Task: estimate the rev-vdW-DF2 result for MoO2(acac)2 adsorbed on Mo(321) (acac: acetylacetonate) (remark: some starts fell apart, so it may be short-lived).
Answer: longest C-O bond length in the adsorbate 1.41 Å

Task: estimate the harmonic transition-state theory on RPBE//rev-vdW-DF2 result for the reaction AlH(N(CH3)2)2* → AlH(N(CH3)2)* + N(CH3)2* on Al-terminated γ-TiAl(110).
Answer: lg(k_fwd/s⁻¹) at 200 °C 4.6, lg(k_fwd/s⁻¹) at 300 °C 6.3, lg(k_fwd/s⁻¹) at 400 °C 7.4, log₁₀(k_−1/s⁻¹), reverse step, per site with θ = 1 for each reacting adsorbate, T = 300 °C 8.3 and log10 of the reactive sticking coefficient at 300 °C -0.2

Q: What does ωB97M-V//ωB97X-D3(BJ) give for the gas-phase dissociation Ru(PhEt)(C4H6)⁺ → Ru(PhEt)⁺ + 1,3-C4H6 (PhEt: ethylbenzene, ligand: butadiene) (remark: not checked against measurements)?
A: The 0 K dissociation energy is 3.26 eV.

Q: What does r²SCAN give for H interstitial in amorphous In-Ga-Zn-O (In:Ga:Zn = 2:1:1) (mean over O sites bonded to 2 In + 2 Zn) (remark: a learned potential made the glass; not checked against measurements)?
A: The relative site energy versus the average O site (q = +1) is 0.02 eV.

Task: estimate the r²SCAN result for the hcp Ru(0001) / 7 atomic planes of Ta-terminated rock-salt TaN(111) / 3 atomic planes of hcp Ru(0001) / fcc Cu(111) junction (listed from the bottom up, matched at 12:9:12:13 surface cells, strained by up to 1.4%, each crystal's close-packed rows turned from the last one's by 30° then 30° then 16°) (remark: an idealized interface; a lower structure may exist).
Answer: out-of-plane separation Δz between adjacent Ru and upper Cu layers 2.28 Å and shortest Ru–Cu bond length at the upper Ru/Cu interface 2.46 Å

Q: What does r2SCAN+rVV10 give for the reaction Ru(EtCp)(dmpd) → C14H19Ru* + H* (by C-H scission; Ru(EtCp)(dmpd) = (2,4-dimethylpentadienyl)(ethylcyclopentadienyl)ruthenium) at a full inhibitor layer of pyridine (bound by pyridine → pyridine*; 2.5 per nm²) on bare Ru(0001) (1.57 nm² cell)?
A: The Bader charge on the reacting Ru atom in the transition state is 0.10 e, the Bader charge on the reacting C atom in the transition state is -0.25 e and the Bader charge on the reacting H atom in the transition state is -0.03 e.

Task: estimate the r2SCAN+rVV10 on rescaled r2SCAN geometries result for S trapped at a vacancy of Ir in IrAl (Pm-3m) (remark: not checked against measurements; the real crystal is probably full of vacancies, unlike this ideal one; the small cell strains the interstitial, raising its energy).
Answer: common logarithm of the vacancy content per matrix atom that puts half of the S in S–vacancy complexes at 100 °C -52.1, common logarithm of the vacancy content per matrix atom that puts half of the S in S–vacancy complexes at 400 °C -29.2 and common logarithm of the vacancy content per matrix atom that puts half of the S in S–vacancy complexes at 800 °C -18.5

Task: estimate the LC-ωPBE-D3(BJ)/SMD//B3LYP-D4 result for the aqueous cleavage of the Si-N bond of Si(NH2)2-NH in the ring Si(NH2)2NH(SiH2NH) (a cluster model of silicon nitride) by water (3 further explicit waters, in pure water, a second alternative to the lowest path found, associative path) (remark: this method missed its lab check; ωB97M-V's Si-N barriers are far below those from measured etch rates).
Answer: ΔG‡(25 °C, largest rise from reactants or any earlier minimum) 66.2 kJ mol⁻¹

Q: What does HSE06 on r2SCAN geometries give for an O atom (of a hydroxyl; neighbours Ga at 1.84 Å (which has 4 O), In at 2.21 Å (6 O); H at 0.966 Å; 0.97 Å from the defect) at interstitial H (charge -1; as a hydroxyl; nearest metals Ga at 2.3 Å, In at 2.7 Å, In at 2.7 Å, Zn at 3.1 Å and In at 3.2 Å) in non-crystalline In–Ga–Zn oxide with [In]:[Ga]:[Zn] = 3:1:2 (remark: such values missed their lab check; a learned potential made the glass; metals trap two of the electrons, and in HSE06 such forms are almost never as stable as charge +1; includes a lasting rearrangement of the glass; the sign means little, as η is near 1)?
A: The ¹⁷O QCC (C_Q) is 6.83 MHz and the asymmetry ηQ of the quadrupole coupling tensor is 0.81.

Task: estimate the rev-vdW-DF2 result for solid Ni(C12H28NP2Te)2 (C12H28NP2Te has SMILES CC(C)P(N=P([Te-])(C(C)C)C(C)C)C(C)C) (molecular crystal, space group P-1, 1 formula unit per primitive cell) (remark: this method missed its lab check on differences between like compounds; this functional's sublimation energies depend on the pseudopotentials).
Answer: static-lattice sublimation energy 201.6 kJ mol⁻¹, molar enthalpy of sublimation at T = 298 K 198.2 kJ mol⁻¹, E_coh (relative to isolated molecules at the in-crystal geometry) 206.3 kJ mol⁻¹ and ΔE_relax (isolated molecule, crystal geometry → optimized geometry) -4.7 kJ mol⁻¹

Task: estimate the HSE result for the v_N-Mg_Si complex in beta-trisilicon tetranitride (charge 0, spin 1/2, on the N site with 3 Si at a mean 1.73 Å, about Cs symmetry, nucleus: N with 3 Si at 1.69 to 1.75 Å, 1.69 Å from the atom with the most spin) (remark: this charge is never the stable one).
Answer: p-projected spin magnetization within the atom's PAW sphere 0.042 electrons

Q: What does GGA-PBEsol give for the band of the N-C stretch of CH3 bonded to N (mixed with the N-C stretch of CH2 bonded to C and N; skeletal bend at Hf bonded to three N and O; the higher in wavenumber of 2 such; 2 modes per cell) at the reacting site after the step O-H* + Hf(NEtMe)4 → O-Hf(NEtMe)3* + HNEtMe on Si(100)-(2×1) surface made up of H–Si–Si–OH dimers with all OH groups on one side of the row (1.2 nm² cell) (remark: the product may have lower forms)?
A: The mean bond length ⟨r⟩ of the stretching bonds is 1.448 Å.

Q: What does r2SCAN-D4//ωB97X-D3(BJ) give for the gas-phase dissociative ionization e⁻ + TaO2Br → TaO2⁺ + Br + 2 e⁻ (remark: not checked against measurements)?
A: The thermochemical threshold at 0 K is 12.70 eV.

Task: estimate the scalar-relativistic MP2 result for an isolated pair of neutral F and Sb atoms (lowest electronic state found, relative to the separate atoms) (remark: not checked against measurements).
Answer: interatomic potential at 1.8 Å -3.978 eV

Task: estimate the ωB97M-V//ωB97X-D3(BJ) result for the gas-phase dissociation WCl5(SMe)⁺ (rearranged) → WCl5 + SMe⁺ (remark: not checked against measurements).
Answer: 0 K dissociation energy 1.97 eV

Task: estimate the DD-RSH-CAM result for the point defect Mn_Sn in romarchite (tin(II) oxide).
Answer: shortest Mn–O bond length, q = 0 2.11 Å and distance of the Mn atom from the lattice site, charge 0 0.32 Å